Simulation summary

Compound & System & Method & Remark & Result \\
\hline
Al$_{3}$Sc(111) coating on HfO$_{2}$(210) (polar orthorhombic hafnia structure) & - & r2SCAN+rVV10 & - & interfacial spacing d 1.87 Å \\
Ni(001) on SrHfO3(001) (orthorhombic perovskite structure) & - & r2SCAN+rVV10 with HSE06 band edges & - & electron Schottky barrier 1.93 eV \\
Al$_{0.8}$Y$_{0.2}$O$_{1.5}$/GaSb interface & - & dielectric-dependent PBE0 & a learned potential made the glass; this method failed its lab check & calculated E$_{g}$,ins 6.892 eV \\
GaSe/GeH van der Waals heterostructure & - & r2SCAN+rVV10 with HSE06 band edges & this method failed a lab check: barrier for holes & valence-band offset (bottom layer minus the top layer) 1.221 eV \\
AlAs$_{1-x}$P$_{x}$ (x = 0.6875)/GaP heterostructure (substrate: AlAs$_{0.3125}$P$_{0.6875}$(001)) & - & HSE06 + spin-orbit coupling & - & conduction-band offset (second layer minus the first layer) 0.340 eV; valence-band offset (first layer minus the second layer) -0.471 eV; calculated E$_{g}$(first layer) 2.094 eV; calculated E$_{g}$(second layer) 1.963 eV \\
BaZrO$_{3}$/Sr$_{0.5}$Pb$_{0.5}$Zr$_{0.25}$Hf$_{0.75}$O$_{3}$ heterostructure (substrate: Sr$_{0.5}$Pb$_{0.5}$Zr$_{0.25}$Hf$_{0.75}$O$_{3}$(001)) & - & a dielectric-dependent hybrid + spin-orbit coupling & - & valence-band offset (first layer minus the second layer) -1.124 eV; calculated E$_{g}$(first layer) 5.287 eV; calculated E$_{g}$(second layer) 4.312 eV \\
monolayer GaSe on Pd(110) & - & r2SCAN+rVV10 with HSE06 band edges & this method failed a lab check: a barrier's change between two contacts, against spectra & electron Schottky barrier 1.181 eV; hole Schottky barrier 1.807 eV \\
B$_{0.6}$Ga$_{0.4}$O$_{1.5}$/GaP interface & - & dielectric-dependent PBE0 & a learned potential made the glass; this method failed its lab check & calculated E$_{g}$,ins 7.347 eV \\
rhombohedral Ni$_{3}$Se$_{2}$(10-11) grown on cubic Rh$_{2}$P(100) & - & r2SCAN+rVV10 & - & ideal work of separation (W$_{sep}$) 2.70 J m-2; shortest interatomic distance across the interface 2.39 Å; ΔΦ (film relative to the substrate) 0.01 eV \\
Re on GaAs(001) & - & r2SCAN & - & interface energy per unit area 1.68 J m-2 \\
Ba$_{x}$Sr$_{1-x}$HfO$_{3}$ (x = 0.5)/LaGa$_{x}$Sc$_{1-x}$O$_{3}$ (x = 0.25) heterostructure (substrate: Ba$_{0.5}$Sr$_{0.5}$HfO$_{3}$(001)) & - & a dielectric-dependent hybrid + spin-orbit coupling & - & valence-band offset (first layer minus the second layer) -0.470 eV; calculated E$_{g}$(first layer) 6.000 eV; calculated E$_{g}$(second layer) 6.218 eV \\
amorphous Ga0.7Zr0.3O1.65 on 4H-SiC & - & r2SCAN & a learned potential made the glass & dielectric layer mass density 5.036 g/cc; ion-clamped dielectric constant of the insulator 3.700 \\
Ti3AlC2 on CdSe(0001) & - & r2SCAN & - & interface energy per unit area -1.27 J m-2 \\
As in place of Si at the interface of MoSi2(110) on Si(111) & 1.95×10¹⁴ per cm² & HSE06 & an idealized interface; the same calculation in r2SCAN failed its lab check & electron injection barrier at the contact 0.23 eV; hole barrier height 0.92 eV \\
Nb3Ca on amorphous ZrO2 & - & r2SCAN & a learned potential made the glass; this method failed a lab check: effective work function on HfO₂ & WF_eff 3.525 eV \\
I4/mcm W5Si3(100) on P2/c ZnWO4(010) & - & r2SCAN+rVV10 & this method failed a lab check: work of separation & ideal work of separation (W$_{sep}$) 1.58 J m-2 \\